Calculated properties

Al3CuAg [P2/m, no. 10] (-0.5% axial strain in the [100] direction) was studied in PET-OMat-S (machine-learned potential), where its cell volume per atom equals 16.5 Å3/atom.
Within rev-vdW-DF2, BN [P-6m2, no. 187] ((0001) biaxial strain, ε = +1%) (remark: doubtful: the result may have an error that comes from the set-up or the analysis) is found to have an electron effective mass m* of 0.86 mₑ.
GeSi13 [Cm] (-1.5% biaxial strain in the (001) plane) was studied in DFT (PBEsol) (remark: doubtful: the gap is so narrow that the bands may be inverted), where its electron effective mass m* equals 0.26 mₑ.
Zn2Mg5O7 [C2/m, no. 12] (+1.5% axial strain in the [010] direction) was studied in DFT (PBEsol), where its cell volume per atom equals 9.5 Å3/atom.
Within GFN1-xTB (tight binding), MoSSe [P3m1] (-1.5% biaxial strain in the (0001) plane) (remark: doubtful: it relaxed to a cell whose proportions differ from the given one's by over 8%) is found to have an energy relative to the unstrained structure of 4.630 meV atom⁻¹ and an average in-plane normal stress (+ tensile, − compressive) of -2.644 GPa.
Within r2SCAN meta-GGA, MnS [F-43m] (at 2 GPa) is found to have a N(E) within ~0.2 eV of EF of 0.338 states/eV per atom, a Fermi-surface average of vF of 2.497 10⁵ m/s, an electron spin polarization in an energy window around EF of -32.43 % and a largest single-site spin moment (m_max) of 4.349 μB. As measured, MnS (β, zinc blende, F-43m) at ambient pressure has an ordered moment of 5 μB (for Mn).
WSTe [R3m, no. 160] was studied in DFT-LDA, where its theoretical direct gap Eg,dir equals 1.378 eV.
H4ScNF4 [I4/mcm] was studied in DFT-LDA, where its electron effective mass m* equals 0.59 mₑ.
Within DFT (PBE), AgCo [P-3m1, no. 164] is found to have a density ρ of 9.567 g/cm^3, an average nearest-neighbor distance of 2.563 Å, an a-axis length of 2.731 Å, a unit-cell parameter c of 8.967 Å and an average of the 12 shortest interatomic distances from the Ag site of 2.814 Å.
Within MACE-MPA-0 (machine-learned potential), Mn2Ti [P6_3/mmc, no. 194] ((0001) biaxial strain, ε = +1.2%) is found to have an energy relative to the unstrained structure of 3.100 meV atom⁻¹ and an average in-plane normal stress (+ tensile, − compressive) of 3.200 GPa.
ReRu3 [P63/mmc] (+2.25% biaxial strain in the (10-10) plane, other dimensions held) was studied in revPBE, where its N(E) within ~0.2 eV of EF equals 0.744 states/eV per atom.
VZrBa2S6 [P-3m1, no. 164] was studied in DFT (PBE), where its cell volume per atom equals 24.1 Å3/atom.
CdSnSe2 [P4/mmm, no. 123] (-1.2% axial strain in the [001] direction) was studied in DFT (PBE) (remark: doubtful), where its Fermi-surface average of vF equals 6.794 10⁵ m/s.
Within DFT (PBE), InGaAlAs3 [P3m1] (remark: doubtful) is found to have an isotropic shear modulus μ (Hill approximation) of 31.43 GPa, a VRH-averaged elastic modulus E of 79.26 GPa, an elastic stiffness constant C11 of 100.3 GPa, an elastic stiffness constant C12 of 38.94 GPa, an elastic stiffness constant C13 of 26.27 GPa and an elastic stiffness constant C33 of 114.0 GPa.
Within DFT-LDA, Al4PtCo2Ru [Cmmm, no. 65] (-1.5% biaxial (001) strain at constant perpendicular cell length) is found to have a N(E) within ~0.2 eV of EF of 0.333 states/eV per atom, an energy relative to the unstrained structure of 8.634 meV atom⁻¹ and an average in-plane normal stress (+ tensile, − compressive) of -7.958 GPa.
α-Ga2O3 [R-3c, no. 167] ((0001) biaxial strain, ε = +1.6%) was studied in DFT (PBEsol), where its a-axis length equals 5.086 Å, its unit-cell parameter c equals 13.30 Å, its density ρ equals 6.268 g/cm^3, its average nearest-neighbor distance equals 1.948 Å, its shortest bond length from O to its first coordination sphere equals 1.948 Å and its longest O–X distance (X = first-shell neighbor) equals 2.095 Å. In experiments on unstrained Ga2O3 (alpha, R-3c), the density is 6.44 g/cm³. In experiments on unstrained Ga2O3 (corundum type, R-3c), a = 4.98, c = 13.49 Å.
Al3Ta2 [P4/m, no. 83] (lattice parameters set to Ta2Ga3 values) was studied in r2SCAN meta-GGA, where its N(E) within ~0.2 eV of EF equals 0.391 states/eV per atom.
MgSnO2 [Imma] was studied in DFT (PBE), where its a-axis length equals 5.555 Å, its lattice constant b equals 5.594 Å, its unit-cell parameter c equals 9.296 Å, its density ρ equals 4.024 g/cm^3 and its average nearest-neighbor distance equals 2.065 Å.
A 2D form of GaInS2 (lattice parameters set to InGaSe2 values) was studied in PBEsol+SOC, where its theoretical direct gap Eg,dir equals 1.367 eV.
InSc3Y2N6 [P3m1, no. 156] was studied in SevenNet-l3i5 (machine-learned potential), where its cell volume per atom equals 12.9 Å3/atom.
Within PET-OMat-S+D3(BJ) (machine-learned potential), Ge3Si3N8 [C2, no. 5] (+1.2% axial strain in the [001] direction) is found to have a cell volume per atom of 10.5 Å3/atom.
Within r2SCAN meta-GGA, rock-salt TiN [Fm-3m, no. 225] is found to have a density of states at the Fermi level of 0.415 states/eV per atom and a Fermi-surface average of vF of 7.276 10⁵ m/s.
Within LAK, Al2NiCo [P4/mmm, no. 123] (-3.6% biaxial (110) strain at constant perpendicular cell length) is found to have a N(E) within ~0.2 eV of EF of 0.253 states/eV per atom, a Fermi-surface average of vF of 7.382 10⁵ m/s, an electron spin polarization in an energy window around EF of 23.93 % and a largest single-site spin moment (m_max) of 1.048 μB.
Within PBE+U, Mn2SbNbO6 [Cmcm] is found to have a cell volume per atom of 16.0 Å3/atom.